Compound & System & Method & Remark & Result \\
\hline
Ga-Zn-O in the amorphous phase (Ga:Zn at. ratio 1:5) & Zn atom (bonded to 4 O; 3.65 Å from the defect) at an O vacancy holding one H (charge -1; as H on metal; the missing O was bonded to 4 Zn; nearest metals Zn at 1.6 Å, Zn at 1.8 Å, Zn at 2.1 Å, Zn at 2.3 Å and Zn at 3.1 Å) & LAK on r2SCAN geometries & such values missed their lab check; a learned potential made the glass; it may ionize in a larger cell; metals trap two of the electrons, and in HSE06 such forms are almost never as stable as charge +1 & nuclear quadrupole coupling constant C_Q of ⁶⁷Zn 13.8 MHz \\
In-Zn-O in the amorphous phase (In:Zn at. ratio 1:5) & Zn atom (with a share of the trapped electrons; neighbours O at 1.95, 1.95 and 2.03 Å; nearest metal Zn at 2.69 Å; 2.57 Å from the defect) at interstitial H (charge -1; as a hydroxyl; nearest metals Zn at 2.4 Å, Zn at 2.6 Å, Zn at 2.7 Å, Zn at 2.9 Å and Zn at 3.0 Å) & LAK on r2SCAN geometries & such values missed their lab check; a learned potential made the glass; it may ionize in a larger cell; metals trap two of the electrons, and in HSE06 such forms are almost never as stable as charge +1 & nuclear quadrupole coupling constant C_Q of ⁶⁷Zn 22.9 MHz; η (EFG) 0.79 \\